DFT results

## amorphous HfO2 surface with an OH density of 6.7 nm⁻², HfCl4 adsorbed on a full inhibitor layer of benzotriazole (bound by benzotriazole + OH* → C6H4N3* + H2O; 4.2 per nm²), less one molecule per cell,, cell footprint 1.19 nm², gas pressure set to 10 Pa
transition-state theory on HSE06-D3(BJ)//r2SCAN+rVV10 results
remark: not checked against measurements; it binds more strongly between the inhibitors; one patch of a glass that a learned potential made; rates may be too high at low temperature; with estimated vibrations
base-10 logarithm of the equilibrium fractional coverage of the intact adsorbate at 250 °C, without reactions: -4.2

## clean (100) surface of TiN, tricarbonyl(1,3-cyclohexadiene)ruthenium adsorbed on a full inhibitor layer of aniline (bound by aniline → C6H6N* + ½ H2; 4.5 per nm²), less one molecule per cell,, 1.78 nm² surface unit cell
r2SCAN+rVV10 results
remark: not checked against measurements
non-dissociative adsorption energy (negative if bound): -0.59 eV

## Ru(0001), with a quarter layer of O in hcp hollows (2×2), reaction Hf(OtBu)4 → C16H35HfO4* + H* (by C-H scission, on the surface's metal atoms; Hf(OtBu)4 = tetrakis(tert-butoxo)hafnium), 1.76 nm² cell, gas at 10 Pa
transition-state theory on r2SCAN+rVV10 results
remark: this method missed its lab check on sticking probabilities; other bonds change too; with estimated vibrations
log10(k_rev/s⁻¹) at 250 °C: 6.6

## bare Cu(110), bis(ethylcyclopentadienyl)ruthenium adsorbed on a full inhibitor layer of (dimethylamino)trimethylsilane (bound by SiMe3(NMe2) → SiC5H14N* + ½ H2; 1.9 per nm²), 1.08 nm² cell, gas at 10 Pa
transition-state theory on optB88-vdW//r2SCAN+rVV10 results
remark: not checked against measurements; with estimated vibrations
base-10 logarithm of the equilibrium fractional coverage of the intact adsorbate at 250 °C, without reactions: -5.5

## bare Mo(110), reaction MoF6 → MoF6* (between the inhibitors) at a full inhibitor layer of butanal (bound by butanal → C4H7O* + ½ H2; 5.9 per nm²), less one molecule per cell,, 1.54 nm² cell, gas at 10 Pa
transition-state theory on r2SCAN+rVV10 results
remark: not checked against measurements; from a constrained structure, not a true saddle; the adsorbed precursor is ionized, so this holds only at about one per cell; the top may be a constrained point on the way into the layer; with estimated vibrations
log10 of the attempt frequency for reaction from the adsorbed state in s⁻¹ at 400 °C: 12.2
log10 of the forward rate constant from the adsorbed state (s⁻¹) at 400 °C: 8.6

## SiO2(101) (α-cristobalite, 4.9 Si-H/nm²), reaction Si-H* + RuO4 → Si-(RuO4·H)*, 1.63 nm² surface unit cell
r2SCAN+rVV10 results
H-O distance of the bond formed in the reaction, in the product geometry: 0.97 Å
O-Si distance of the bond formed in the reaction, in the product geometry: 1.64 Å

## bare W(110) slab, reaction Mo(PhEt)2 → C16H19Mo* + H* (by C-H scission; Mo(PhEt)2 = bis(ethylbenzene)molybdenum) at a full inhibitor layer of aniline (bound by aniline → C6H6N* + ½ H2; 2.7 per nm²), cell footprint 1.48 nm², gas pressure set to 10 Pa
transition-state theory on rev-vdW-DF2//r2SCAN+rVV10 results
remark: not checked against measurements; a structure isn't fully relaxed; assumes that the H is carried off; with estimated vibrations
log10 of the site-normalised net rate (s⁻¹) at 150 °C, parallel reactions not considered: -4.1
log10 of the site-normalised net rate (s⁻¹) at 250 °C, parallel reactions not considered: -3.9
log10 of the site-normalised net rate (s⁻¹) at 350 °C, parallel reactions not considered: -3.8

## Si(100)-(2×1), with one NH2 and one H on each dimer, and every NH2 on the same side of the row, MoO2Cl2 adsorbed on a full inhibitor layer of butanethiol (bound by BuSH + NH2* → C4H9S* + NH3; 3.4 per nm²), 1.18 nm² cell
optB88-vdW//r2SCAN+rVV10 results
remark: not checked against measurements
non-dissociative adsorption energy (negative if bound): -0.51 eV

## bare cubic TaN(100), distorted, MoOF4 adsorbed, 1.54 nm² surface unit cell
transition-state theory on r2SCAN+rVV10 results
remark: not checked against measurements; a structure isn't fully relaxed; the ideal slab's distortion is peculiar to this cell
Arrhenius desorption activation energy of the intact molecule at 250 °C: 6.46 eV
log10 of the frequency factor for molecular desorption in s⁻¹ at 250 °C: 19.0
log10 of the first-order rate constant for molecular desorption in s⁻¹ at 150 °C: -58.1
log10 of the first-order rate constant for molecular desorption in s⁻¹ at 250 °C: -43.3
log10 of the first-order rate constant for molecular desorption in s⁻¹ at 350 °C: -33.3
log10 of the first-order rate constant for molecular desorption in s⁻¹ at 450 °C: -26.1

## Si0.5Ge0.5(100) whose mixed Si-Ge dimers bear OH on Si and H on Ge, on alternating sides of the row, reaction Mo(CO)6 → Mo(CO)5* + CO, cell footprint 1.22 nm², gas pressure set to 10 Pa
transition-state theory on HSE06-D3(BJ)//r2SCAN+rVV10 results
remark: r2SCAN+rVV10 missed its lab check on sticking probabilities; one random arrangement of the alloy
Arrhenius activation energy of the surface reaction starting from the adsorbed state at 250 °C: 1.30 eV
log10 of the forward rate constant from the adsorbed state (s⁻¹) at 250 °C: 0.2
log10(k_rev/s⁻¹) at 250 °C: 7.5
log10 of the reactive sticking probability at 250 °C: -11.2

## amorphous Al2O3 surface with an OH density of 7.2 nm⁻², H2 adsorbed on a full inhibitor layer of butyltrihydroxysilane (bound by Si(nBu)(OH)3 + OH* → SiC4H11O3* + H2O; 3.6 per nm²), 1.11 nm² surface unit cell
HSE06-D3(BJ)//r2SCAN+rVV10 results
remark: r2SCAN+rVV10 missed its lab check on layers' densities and losses; one patch of a glass that a learned potential made; the slab has a lower form
non-dissociative adsorption energy (negative if bound): -0.02 eV